DFT results

Hf4FePt (P4/mcc) by vdW-DF3-opt2 -> density of electronic states g(E) within roughly 0.4 eV on either side of the Fermi level 1.049 states/eV per atom
HfTaSe3Te (P3m1) by r²SCAN -> density of electronic states g(E) within roughly 0.4 eV on either side of the Fermi level 0.354 states/eV per atom